Computed values

The Ge<sub>Si</sub><sup>0</sup> defect (site 2 of 2) in SnSi<sub>3</sub>C<sub>2</sub>Ge<sub>2</sub> (space group Fmm2) (supercell size: 32 atoms, reference: pure elements) was studied in PET-OMat-S (machine-learned potential), where its E<sub>form</sub> equals 0.6 eV.
Within r²SCAN, the V<sub>Ge</sub><sup>0</sup> defect in Nb<sub>5</sub>BGe<sub>3</sub> (space group P6<sub>3</sub>/mcm) (supercell size: 36 atoms, reference: pure elements) is found to have an E<sub>form</sub> of 3.0 eV.